Be2Ta (#191) was studied in MS-B86bl, where its density of electronic states g(E) within roughly 0.2 eV on either side of the Fermi level equals 0.310 states/eV per atom and its mean Fermi velocity ⟨vF⟩ equals 5.533 10⁵ m/s.
CsK2I3 (#164) was studied in TM, where its formation energy from the elements equals -1.7 eV/atom.
CaCu2Sn (R-3m) was studied in r²SCAN, where its product of resistivity and electron mean free path along the c direction equals 38.93 10⁻¹⁶ Ω m².
Cd2YSnN (P4/mmm) was studied in vdW-DF3-opt1 (remark: doubtful: it includes the strain energy of another functional's geometry), where its formation energy from the elements equals -0.4 eV/atom.
Pb3SnTe4 (#12) was studied in r²SCAN (remark: doubtful), where its electron effective mass equals 0.15 m0.
anti-CdI2-type dititanium oxide (#164) (sheared by +4.5% between the [11-20] and [1-100] axes) was studied in GGA-PBEsol (remark: without LO-TO splitting), where its highest phonon wavenumber at q = 0 (without LO–TO splitting) equals 520 cm⁻¹.
alpha-magnesium dichloride (sheared by +5.4% between the [1-100] and [11-20] axes) was studied in rVV10, where its lowest Γ-point phonon frequency excluding acoustic modes (imaginary reported as negative) equals 146.3 cm⁻¹.
Pd5Ag3 (#65) was studied in PBEsol+DMFT, where its calculated Eg equals 0.0 eV.
Ge3Ga3Sb3SeS2 (P31m) (-1% uniaxial strain along [11-20]) was studied in HISS, where its calculated minimum direct band gap equals 1.002 eV.
La2Pd2PBiO2 (#99) was studied in mBEEF, where its calculated Eg equals 0.0 eV.
Within GGA-PBEsol, ZnO (R3m) (+4.5% uniaxial strain along [0001]) is found to have a strain energy of 11.09 meV atom⁻¹ and a uniaxial stress (tension positive) of 7.527 GPa.
SnGe (#186) (-1% axial strain in the [0001] direction) was studied in SCAN, where its density of electronic states g(E) within roughly 0.2 eV on either side of the Fermi level equals 0.031 states/eV per atom, its strain energy equals 1.088 meV atom⁻¹ and its uniaxial stress (tension positive) equals -1.171 GPa.